First-principles data

ωB97M-V//r2SCAN+rVV10 gives the reaction Zr(CF3COO)* + F* + CF3COOH(g) → Zr(CF3COO)2* + HF(g) at the added Zr atom (originally bonded to 6 F) on β-ZrF4(100) with one added ZrF4 unit (1.54 nm² cell) (remark: not checked against measurements) a reaction energy of the ligand's uptake of -0.64 eV.
ωB97M-V//r2SCAN+rVV10 gives the reaction Ca* + F* + CH3OH(g) → Ca(OCH3)* + HF(g) at a top Ca atom (originally bonded to 7 F) on CaF2(111) (1.52 nm² cell) (remark: not checked against measurements) a reaction energy of the ligand's uptake of 0.80 eV.
ωB97M-V//r2SCAN+rVV10 predicts that the reaction Sr* + F* + HBr(g) → SrBr* + HF(g) at a top Sr atom (originally bonded to 7 F) on SrF2(111) (1.29 nm² cell) (remark: not checked against measurements) has a reaction energy of the ligand's uptake of -0.34 eV.
ωB97M-V//r2SCAN+rVV10 gives the reaction Hf* + F* + H(Me2amd)(g) → Hf(Me2amd)* + HF(g) (Me2amd = N,N'-dimethylacetamidinate) at a top Hf atom (originally bonded to 6 F) on HfF4(-111) (1.78 nm² cell) (remark: not checked against measurements) a reaction energy of the ligand's uptake of -0.63 eV.